formula; symmetry; case; experiment; method; remark; result
divanadium pentoxide (V2O5); Pnma; -; V2O5 (orthorhombic, Pmmn): formation enthalpy -1551 kJ/mol (298 K); HSE06+D3; -; formation energy -2.24 eV per atom
Ni9ZnO10; P-1; -; -; the spin-polarised Bethe-Salpeter equation (on G0W0's levels from HSE06); -; energy of the lowest d-d exciton by the Bethe-Salpeter equation 1.06 eV
TmCs3S3; C2/m; -; -; r2SCAN+rVV10; 4f moments left out; magnetic moment 0.00 μB per atom
HgAg2SiSe2S2; P1; -; -; r2SCAN+rVV10; -; volume 23.2 Å³ per atom
Bi2BaO6; P-31m; -; -; PBEsol, with HSE06's band energies; -; "acoustic phonons' share of the electrons' resistance, to the nearest 5% 0.00 %; momentum relaxation time of electrons 14 fs; electron mobility from full matrix elements, along the best axis 58 cm²/(V s); size of the Seebeck coefficient with 10¹⁸ electrons per cm³, by that model 360 μV/K; electrons' density-of-states mass on HSE06's bands 0.47 mₑ; electron mobility in the basal plane, where the crystal is tetragonal, trigonal or hexagonal 58 cm²/(V s)"
half-Heusler PtTiGe; F-43m; -; -; HSEsol; -; magnetic moment 0.00 μB per atom
Pd2BaLi4; I4/mmm; -; -; DFT-r2SCAN; -; calculated band gap 0.00 eV
Cd3Te2S; Cmc2_1; -; -; DFT-HSE06; -; calculated band gap 1.75 eV
Y2CaGe4O12; P4/nbm; -; -; r2SCAN+rVV10; -; "shear modulus 59 GPa; Young's modulus 153 GPa"
Ga2Te2Se; Cc; -; -; r2SCAN+rVV10; -; lattice thermal conductivity in its best direction at 300 K by the Boltzmann equation in r2SCAN 4.85 W/(m K)
Au3Pd4; Immm; -; -; DFT-r2SCAN; -; bulk modulus 172 GPa
Y2GeO5; C2/c; -; -; DFT-HSE06; -; formation energy -3.05 eV per atom
HoHBr2; P6_3/mmc; -; -; r2SCAN+rVV10; -; "lattice thermal conductivity along a at 300 K by the Boltzmann equation in r2SCAN 14.03 W/(m K); lattice thermal conductivity along b at 300 K by the Boltzmann equation in r2SCAN 14.03 W/(m K); lattice thermal conductivity along c at 300 K by the Boltzmann equation in r2SCAN 1.04 W/(m K); free path beyond which half of the heat is carried at 300 K by the Boltzmann equation in r2SCAN 43.0 nm; mean lattice thermal conductivity with one isotope of each element at 300 K by the Boltzmann equation in r2SCAN 9.85 W/(m K); share of the heat-carrying phonons' scattering that is by four-phonon collisions at 300 K by the Boltzmann equation in r2SCAN 7.0 %"
spinel cadmium indium oxide; -; -; -; DFT-r2SCAN; -; electronic permittivity by r2SCAN 4.38
Bi; Im-3m; -; -; r2SCAN+rVV10; -; magnetic moment 0.00 μB per atom
rock-salt cobaltous oxide; -; gap: HSE06, wavelength: 193, period: 100, width: 30, height: 150; -; an index that was given by hand; with an index that was given by hand; "wire-grid extinction ratio at 193 nm 38.3 dB; wire-grid transmittance at 193 nm 28 %; film's refractive index n at 193 nm 2.26; film's extinction coefficient k at 193 nm 1.05"
CrRb2O3; C2/c; -; -; DFT-r2SCAN; -; volume 17.0 Å³ per atom
Cu4TeS3; Pmn2_1; -; -; DFT-r2SCAN; -; bulk modulus 80 GPa
sulvanite-type copper tantalum selenide; P-43m; -; -; ensemble Monte Carlo (on r2SCAN's valleys corrected by HSE06); -; "maximum drift velocity of electrons 0.32 10⁷ cm/s; field at which electrons reach 90% of their maximum velocity 72 kV/cm; electron mobility along the field by Monte Carlo 73 cm²/(V s); mean energy of electrons at 20 kV/cm 0.045 eV; mean velocity of electrons over their first 50 nm at 20 kV/cm 0.12 10⁷ cm/s; drift velocity of electrons at 20 kV/cm 0.127 10⁷ cm/s"
Ti2AlN; P63/mmc; double counting: following, bands: r2scan, kelvin: 600, wavelength: 5000; -; r2SCAN+DMFT at 600 K with no U on the anions, paramagnetic, from the conductivity under 0.5 eV; -; plasma energy of the conductivity under 0.5 eV by DMFT 4.09 eV
cation-ordered wurtzite WZn3N4; -; (120) slab; -; DFT-r2SCAN; -; surface energy 1.07 J/m²
SrMg(CO3)2; R-3; -; -; DFT-r2SCAN; -; "lattice thermal conductivity along a at 300 K by the Boltzmann equation in r2SCAN 2.58 W/(m K); lattice thermal conductivity along b at 300 K by the Boltzmann equation in r2SCAN 2.58 W/(m K); lattice thermal conductivity along c at 300 K by the Boltzmann equation in r2SCAN 1.94 W/(m K); free path beyond which half of the heat is carried at 300 K by the Boltzmann equation in r2SCAN 5.6 nm; mean lattice thermal conductivity with one isotope of each element at 300 K by the Boltzmann equation in r2SCAN 2.38 W/(m K); share of the heat-carrying phonons' scattering that is by four-phonon collisions at 300 K by the Boltzmann equation in r2SCAN 33.9 %"
LiPrIn2; Cmcm; -; -; Meep, on r2SCAN+rVV10; -; "contrast of the mask's dense lines 93.1 %; mask's difference in best focus between two pitches 15.8 nm"
Co4ZrSc5; P4/mmm; -; -; r2SCAN+DMFT at 600 K with a fixed double counting, paramagnetic, with an assumed rate for phonons; with mostly assumed scattering; "resistivity at 600 K by DMFT 51.3 μΩ cm; paramagnet's Seebeck coefficient at 600 K by DMFT 2 μV/K"